Computed values

* Mn<sub>2</sub>CoBe (310) surface (P4<sub>2</sub>/mnm): r²SCAN work function 4.23 eV
* Ni<sub>2</sub>Pd<sub>16</sub>B<sub>3</sub> (010) surface (C2/m): r²SCAN work function 4.48 eV
* Fe<sub>8</sub>Al (10-10) surface (R-3): r²SCAN work function 4.77 eV
* YThCrCoSi<sub>4</sub> (013) surface (Pmmn): r²SCAN work function 4.35 eV
* Ba2LaNb5O15 (P4/mbm), (101) surface: r²SCAN work function 2.63 eV
* V5Rh3 (P-4m2), (210) surface: r²SCAN work function 4.20 eV
* ScW<sub>2</sub>CoB<sub>3</sub> (131) surface (Cmcm): r²SCAN work function 4.21 eV
* Mg2Rh5ZnB2(110) surface (P4/mbm): r²SCAN work function 4.32 eV
* NbCrSn<sub>4</sub> (011) surface (F222): PBEsol work function 4.16 eV
* Mg<sub>19</sub>SbCN<sub>9</sub>S<sub>2</sub> (10-10) surface (P6<sub>3</sub>/mmc): r²SCAN work function 3.47 eV
* Ta<sub>2</sub>Mo<sub>2</sub>C<sub>3</sub> (110) surface (P4/nmm): r²SCAN work function 3.99 eV
* Fe<sub>9</sub>Si (105) surface (P4/mmm): r²SCAN work function 4.84 eV
* Y<sub>6</sub>Rh<sub>5</sub>Cu (010) surface (Cmmm), same orientation, cut at a different position: r²SCAN work function 3.42 eV
* D022 TaPt<sub>3</sub> (112) surface: r²SCAN work function 5.16 eV
* Ni3Cu (Pm-3m), (111) surface: r²SCAN work function 4.95 eV
* KNaHgGe (P21/m), (10-1) surface: r2SCAN+rVV10 work function 2.19 eV
* MoSi (201) surface (P2<sub>1</sub>3): r²SCAN work function 4.56 eV
* Sc<sub>2</sub>TiMn<sub>3</sub>Si<sub>3</sub> (010) surface (Amm2): r²SCAN work function 3.05 eV
* SrSbAs2 (C2/m), (111) surface: r2SCAN+rVV10 work function 4.59 eV
* FeAl<sub>2</sub>Si<sub>2</sub> (001) surface (C2/m): r²SCAN work function 4.91 eV
* L12 HfPt3 (Pm-3m), (211) surface: r²SCAN work function 4.81 eV
* HfFe<sub>2</sub>Si<sub>2</sub> (001) surface (Pbcm): r²SCAN work function 4.35 eV
* Cr<sub>2</sub>Zn (21-31) surface (P-3m1): r²SCAN work function 3.84 eV
* La2Ru3Ge (R-3m), (11-23) surface: PBEsol work function 3.25 eV